Calculated properties

Calculations on B$_{3}$V$_{2}$ (space group Cmcm) with a learned potential, on slabs that it relaxed and DFT didn't yield a Wulff-averaged surface energy from slabs optimized by a machine learning interatomic potential without DFT relaxation of 3.36 J m⁻², a percentage area of the dominant form in the equilibrium habit, from slabs optimised with a machine-learned interatomic potential and not DFT of 57 %, a Wulff shape flatness (MLIP-relaxed slabs, no DFT relaxation) of 1.07, an elongation of the Wulff polyhedron based on surface slabs relaxed by a machine-learned force field instead of DFT of 1.05 and an equilibrium morphology sphericity (slabs optimised by ML potential, not by DFT) of 0.92.

With r2SCAN, we obtain for zincospiroffite (O$_{8}$Te$_{3}$Zn$_{2}$) a depth of the electron polaron state below the conduction band minimum of 2.72 eV, an energy gain on self-trapping of an excess electron of 1.03 eV and an electron self-trapping energy at a metal or metalloid site of 1.03 eV.

Calculations on the (21$\bar{3}$1) facet of Au$_{12}$Cu$_{6}$Li (space group R$\bar{3}$) with r2SCAN yield a specific surface energy of 1.08 J m⁻².

Calculations on As$_{24}$CdCo$_{23}$Rh$_{24}$ (space group Pm) with r2SCAN yield a mean atomic volume of 13.1 Å³ per atom.

Calculations on the (11$\bar{2}$0) facet of Ge$_{4}$SeTe$_{3}$ (space group R3m) with r2SCAN+rVV10 yield a specific surface energy of 0.44 J m⁻².

With r2SCAN+rVV10, we obtain for Ag$_{2}$S$_{2}$Se$_{2}$SnZn (space group P1) a mass density of 5.34 g/cm^3, a ΔE vs. competing phases of 23 meV/atom and an atomisation energy per atom of 3.31 eV atom⁻¹.

Calculations on Br$_{6}$Cs$_{3}$Cu$_{2}$ (space group I4/mmm) with r2SCAN yield a mean atomic volume of 34.6 Å³ per atom.

Calculations on the (010) facet of In$_{7}$Se$_{20}$W (space group P1) with r2SCAN+rVV10 yield a specific surface energy of 0.18 J m⁻².

Calculations on the (110) facet of Mg$_{3}$Y$_{4}$Zn (space group P4/mmm) with r2SCAN+rVV10 yield a work function of 3.67 eV.

With r2SCAN+rVV10, we obtain for the (001) facet of GeTe$_{4}$Zn$_{2}$ (space group I$\bar{4}$2m) a specific surface energy of 0.48 J m⁻².

Calculations on Ca2Rh3Sb (space group R-3m) with PBEsol yield a net magnetization of 0.00 μB per atom.

Calculations on the (10-11) surface of Gd3Pt5 (space group P-62m) with r2SCAN+rVV10 yield a work function of 3.47 eV.

Calculations on Ge$_{16}$MnP$_{32}$Zn$_{15}$ (space group I$\bar{4}$) with r2SCAN (remark: the magnetic order is undecided) yield a net magnetization of 0.08 μB per atom.

With r2SCAN, we obtain for Au at infinite dilution in C$_{5}$Nb$_{2}$Ta$_{4}$ (space group C2/m) an enthalpy of solution of Au of 3.53 eV, a ΔH$_{sol}$(Au) at saturation of 3.53 eV and an Au solute misfit volume ΔV of 6.3 Å³.

Calculations on P at infinite dilution in CoNi$_{7}$Si$_{8}$ (space group P$\bar{1}$) with r2SCAN yield an enthalpy of solution of P of -0.32 eV, a ΔH$_{sol}$(P) at saturation of 0.15 eV and a P solute misfit volume ΔV of -0.3 Å³.

With r2SCAN, we obtain for the (10$\bar{1}$0) facet of Hf$_{2}$NTi (space group P6$_{3}$/mmc) (slab: large) a r²SCAN adsorption energy of F of -3.056 eV.

With an optimally tuned hybrid (PBE-based), we obtain for AlBr$_{8}$Ta (space group Cmcm) an optimally tuned α$_{SR}$ of 51.5 % and a quadratic spread of the Wannier function used to tune the functional of 1.71 Å².

With the study of doping limits (r2SCAN+rVV10, against HSE06's band edges), we obtain for CuGaMg$_{2}$S$_{4}$ (space group Pmn2$_{1}$) a p-type doping limit above the VBM of 0.73 eV, an upper limit of the Fermi level under n-type doping, measured down from the CBM of 0.96 eV and a lower of the n-type and p-type doping limits of 0.73 eV.

Calculations on NaCaBi2 (space group P4/mmm) (ion: Bi, by: vacancy, directions: 1) with a learned potential (on structures that it relaxed and DFT didn't) yield a ML-potential V_Bi hopping barrier E$_{mig}$ for the easiest percolating pathway of 0.62 eV.

Calculations on C$_{2}$O$_{6}$RaZn (space group R$\bar{3}$) with r2SCAN yield a net magnetization of 0.00 μB per atom.

Calculations on the (100) facet of Co$_{5}$Ga$_{2}$Mn (space group I4/mmm) with r2SCAN yield a work function of 4.80 eV.

With r2SCAN, we obtain for the (110) surface of D03 Ta3W (space group Fm-3m) a specific surface energy of 2.79 J m⁻².

With r2SCAN, we obtain for the (0001) facet of CoGaMn (space group P$\bar{3}$m1) a work function of 3.67 eV.

With HSEsol, we obtain for AgMgGaTe3 (space group P-4) a formation enthalpy of -0.56 eV atom⁻¹.